Computed values

* methylated amorphous SiO2 with 2.8 × 10¹⁴ Si-CH3/cm² and 1.4 × 10¹⁴ OH/cm² (SiOCH model), reaction O-H* + SiH2I2 → O-SiH2I* + HI at a full inhibitor layer of (dimethylamino)trimethylsilane (bound by SiMe3(NMe2) + H* → SiC3H9* + C2H7N; 0.7 per nm²), in-plane cell area 1.45 nm²: r²SCAN+rVV10 (remark: not checked against measurements; one patch of a glass that a learned potential made; the slab may have a lower form) apparent activation energy relative to the separated reactants 0.81 eV, energy barrier with respect to the adsorbed state 1.31 eV, inhibitor-induced shift in transition-state energy (inhibited minus uninhibited surface, each at its best site) 0.54 eV, final-state energy with products adsorbed, relative to reactants at infinite separation -0.13 eV, ΔE_rxn (separated reactants → separated products) 0.15 eV
* amorphous InGaZnO4 (a-InGaZnO4), Zn atom (bonded to 4 O; 3.94 Å from the defect) at interstitial H (charge -1; as H on metal; nearest metals In at 1.8 Å, Zn at 2.0 Å, In at 2.2 Å, In at 2.7 Å and Zn at 2.8 Å): LAK on r²SCAN geometries (remark: such values missed their lab check; a learned potential made the glass; usually not the lowest form at this charge) ⁶⁷Zn quadrupolar coupling constant C_Q -29.4 MHz